Calculated properties

compound, system, method, remark, result
Zn at the symmetric tilt GB in hcp Ru with boundary plane (10-12) and tilt axis [1-210], "taking the place of ruthenium atoms, 1.46 solute atoms per square nanometre", r2SCAN + Landauer transport, this method missed its lab check on pure metals' clean boundaries; may not be converged, increase in resistance-area product over the clean boundary 0.011 fΩ m²; RA 0.555 fΩ m²; average reflection probability R 49.2 %; Landauer conductance per unit area 0.8857 ×10¹⁵ S/m²
"oxygen at a Σ5 coincidence-site-lattice symmetric tilt boundary in fcc Ir, (210) plane and [001] tilt axis", "interstitial segregant, 3.03 atoms/nm² of boundary", PBEsol + SOC + Landauer transport, the same calculation in r2SCAN missed its lab check on pure metals' clean boundaries; the solute changed the boundary's structure; may not be converged, increase in resistance-area product over the clean boundary 0.198 fΩ m²; RA 0.697 fΩ m²; average reflection probability R 57.7 %; Landauer conductance per unit area 0.8280 ×10¹⁵ S/m²
interstitial C in a bcc Mo Σ27 (1 -4 1)/(-11 -4 5) asymmetric GB with 35.4° misorientation, "MLIP stability rank 3/67 (rank 1 most stable), solute coverage 0.79 atoms/nm²", r2SCAN + Landauer transport, this method missed its lab check on pure metals' clean boundaries, increase in resistance-area product over the clean boundary 0.012 fΩ m²; RA 0.957 fΩ m²; mean reflection coefficient for electrons arriving from the (1 -4 1) grain 54.2 %; mean reflection coefficient for electrons arriving from the (-11 -4 5) grain 53.5 %; Landauer conductance per unit area 0.5629 ×10¹⁵ S/m²
Mn at the Σ17 (410)[001] symmetric tilt grain boundary in fcc Cu, "taking the place of copper atoms, 3.79 solute atoms per square nanometre", LDA + Landauer transport, the same calculation in r2SCAN missed its lab check on pure metals' clean boundaries; the functionals differ widely on the added resistance; what a magnetic solute adds depends strongly on the functional; may not be converged, increase in resistance-area product over the clean boundary 0.070 fΩ m²; RA 0.195 fΩ m²; average reflection probability R 18.2 %; Landauer conductance per unit area 0.9321 ×10¹⁵ S/m²
"Σ5 (210) symmetric tilt grain boundary about the [001] axis in L12 Al3Sc, with Cu substituting for Sc", 2.68 solutes per nm² of boundary, PBEsol + Landauer transport, the same calculation in r2SCAN missed its lab check on pure metals' clean boundaries; may not be converged, increase in resistance-area product over the clean boundary 0.74 fΩ m²; RA 2.22 fΩ m²; average reflection probability R 56.2 %; Landauer conductance per unit area 0.2535 ×10¹⁵ S/m²
interstitial F at the Σ3 (111)[1-10] symmetric tilt grain boundary in CsCl-type NiAl, 1.76 solute atoms per nm², PBEsol + Landauer transport, the same calculation in r2SCAN missed its lab check on pure metals' clean boundaries; may not be converged, increase in resistance-area product over the clean boundary 0.173 fΩ m²; RA 0.852 fΩ m²; average reflection probability R 48.0 %; Landauer conductance per unit area 0.5635 ×10¹⁵ S/m²
interstitial N at the Σ5 (210)[001] symmetric tilt grain boundary in CsCl-type RuAl, 2.51 solute atoms per nm², r2SCAN + Landauer transport, this method missed its lab check on pure metals' clean boundaries; may not be converged, increase in resistance-area product over the clean boundary 0.61 fΩ m²; RA 2.41 fΩ m²; average reflection probability R 76.4 %; Landauer conductance per unit area 0.3163 ×10¹⁵ S/m²
S on the Ni site at the (011) twin boundary in MnP-type NiSi, 1.51 solutes per nm² of boundary, PBEsol + Landauer transport, the same calculation in r2SCAN missed its lab check on pure metals' clean boundaries; may not be converged, increase in resistance-area product over the clean boundary 0.32 fΩ m²; RA 2.10 fΩ m²; average reflection probability R 54.5 %; Landauer conductance per unit area 0.2595 ×10¹⁵ S/m²
P substituting for Si at the Σ11 (113)[1-10] symmetric tilt grain boundary in fluorite CoSi2, 2.13 solutes per nm² of boundary, PBEsol + Landauer transport, the same calculation in r2SCAN missed its lab check on pure metals' clean boundaries; may not be converged, increase in resistance-area product over the clean boundary 0.34 fΩ m²; RA 2.21 fΩ m²; average reflection probability R 64.2 %; Landauer conductance per unit area 0.2899 ×10¹⁵ S/m²
B at the Σ9 (221)[1-10] symmetric tilt grain boundary in fcc Rh, "interstitial, 4.62 solute atoms per nm²", LAK + Landauer transport, the same calculation in r2SCAN missed its lab check on pure metals' clean boundaries; may not be converged, increase in resistance-area product over the clean boundary 0.072 fΩ m²; RA 0.469 fΩ m²; average reflection probability R 51.7 %; Landauer conductance per unit area 1.101 ×10¹⁵ S/m²